## BiSbTe3 (P2/m), Cl_Te defect, ordered-alloy host, Wyckoff position 1e, coordinated by 2 Sb and 4 Bi (mean bond length 3.23 Å), growth limit most favourable to the defect, Δμ(Cl) = -1.58 eV, Δμ(Te) = -0.22 eV vs. the elemental phases
r2SCAN+rVV10 with HSE06 band edges results
remark: an unsure finite-size correction; not checked against measurements
E_form at the VBM (q = +1): 0.04 eV
midgap formation energy: 0.34 eV

## amorphous In-Ga-Zn-O (In:Ga:Zn = 1:1:4), Zn atom (bonded to 4 O; 2.04 Å from the defect) at an O vacancy (charge +2; the missing O was bonded to 4 Zn; nearest metals Zn at 1.9 Å, Zn at 2.0 Å, Zn at 2.2 Å, Zn at 2.5 Å and Zn at 3.4 Å)
r²SCAN results
remark: not checked against measurements; a learned potential made the glass; includes a lasting rearrangement of the glass; without the cell's charged background, about 0.2 eV higher per unit of positive charge; with the core hole its sign may differ
Zn 1s binding energy shift without final-state effects, relative to the Zn average in the defect-free film: 0.67 eV
initial-state Zn 1s core-level shift (CLS) from the same atom's binding energy in the pristine structure: 0.57 eV

## m-HfO2, Cu_i-Y_Hf associate, charge +1, spin 1/2, about C1 symmetry, nucleus: Y with 7 O at 2.16 to 2.34 Å, part of the defect, 3.0 Å from the atom with the most spin
PBEsol on HSE06 geometries results
remark: hardly checked against measurements for such a metal; the isotropic part lacks core polarization
isotropic hyperfine constant a of yttrium-89: 1.25 MHz
A_dip(⁸⁹Y) (A∥ = A_iso + 2A_dip): 0.06 MHz

## a CuInP2S6-type monolayer of CuInP2Se6, at +1% biaxial strain, relaxed from a polar start, dipole pointing up
PBEsol with spin-orbit coupling results
remark: not checked against measurements
calculated band gap E_g: 0.91 eV

## α-Al2O3 (surface orientation (1-102), no adsorbates), ordered monolayer of the alcohol C4H10O (R-OH → RO* + H*, R = butyl, H* on a surface anion), coverage 4.11 molecules nm⁻², 1 per surface cell
BEEF-vdW on rev-vdW-DF2 geometries results
remark: this kind of calculation missed its lab check; such changes were mostly too negative
coating-induced vacuum level shift without band bending: -0.36 eV

## adsorbed Ni3 cluster on otherwise adsorbate-free wurtzite ZnO(10-10), most stable configuration found, no reaction with the surface
r2SCAN+rVV10 results
remark: this method missed its lab check; the intact adatom is only metastable; rests on an intact structure that is metastable against reacting with the surface
cluster binding energy per atom vs. separated adatoms on the surface (positive = bound): 0.66 eV
reaction energy for cluster(N) → cluster(N−1) + isolated adatom, all adsorbed: 0.94 eV

## amorphous InZnO_x (In/Zn = 2/1), O atom (bonded to 4 Zn; 3.65 Å from the defect) at interstitial H (charge +1; as a hydroxyl; nearest metals Zn at 2.4 Å, Zn at 2.5 Å, Zn at 2.5 Å, In at 2.8 Å and Zn at 2.9 Å)
r²SCAN results
remark: not checked against measurements; a learned potential made the glass; without the cell's charged background, about 0.2 eV higher per unit of positive charge; with the core hole its sign may differ
O 1s binding energy shift without final-state effects, relative to the O average in the defect-free film: 0.16 eV
initial-state O 1s core-level shift (CLS) from the same atom's binding energy in the pristine structure: 0.12 eV

## ZrO2:(Sc,Mo) in the polar Pca2₁ phase, on 12.5% and 6.25% of cation sites respectively, stress-free, one Zr26Sc4Mo2O64 SQS, monodomain, 1 = long axis, 3 = polarization direction with fluorite as the nonpolar reference
LDA results
remark: not checked against measurements
d33,f piezo coefficient of a clamped thin film (c-axis direction): -5.61 pm/V